According to HSE06, the (110) surface plane of Fe-Ni-Zn compound FeNiZn2 [P4/mmm, No. 123] (7.4 Å film) has a density of states within about 0.2 eV of the Fermi energy of 0.309 states/eV per atom, a degree of spin polarisation around EF of -13.56 % and a maximum spin magnetic moment on a single atom of 3.128 μB.
At the HSE06 level, the (100) surface plane of SrCrMn2F8 (strontium chromium manganese fluoride) [Cmmm, No. 65] (10.5 Å film) (remark: not the ground state) shows a total magnetic moment per atom of 1.17 Bohr magnetons per atom.
At the PBEsol level, Cu substituting for Cd in Ag2CdSiSe3Te [Cm] (1 in 4) shows a substitution energy E_sub of 1.01 eV.
According to LDA, UCoP2 (uranium cobalt phosphide) [P4/nmm, No. 129] has a total magnetic moment per atom of 0.31 Bohr magnetons per atom.
According to HSE06, a (10-11) film of Zn4Al (about 10 Å thick ({733} on the underlying cubic axes), with Ag for the outermost Zn) (remark: doubtful) has a density of states within about 0.2 eV of the Fermi energy of 0.296 states/eV per atom.
At the r²SCAN level, the (10-11) surface plane of Pd2NiGe4 (palladium nickel germanide) [R-3m, No. 166] (9.9 Å film) shows a mean NN distance of 2.442 Å, a slab thickness d between the centres of the outermost atoms of 8.423 Å and a shortest interatomic distance of 2.322 Å.
According to PBEsol, Ni-site Fe (site 1 of 2) in CaNi4O8 (calcium nickel oxide) [R-3m, No. 166] (1 in 8) (remark: doubtful: the cell isn't fully relaxed) has a density of states within about 0.4 eV of the Fermi energy of 0.601 states/eV per atom, a degree of spin polarisation around EF of -11.91 %, a total spin magnetic moment of the cell of 1.922 μB and a maximum spin magnetic moment on a single atom of 1.305 μB.
At the TASK level, GdP5 (gadolinium phosphide) [P21/m, No. 11] shows a total magnetic moment per atom of 1.17 Bohr magnetons per atom.